Calculated properties

With PBEsol, we obtain for alpha-ZnP2 [P43212] a ΔHf of -0.24 eV/atom. Measurements on it find a formation enthalpy of -101.7 kJ/mol, or -0.3513 eV/atom (tetragonal, 298 K).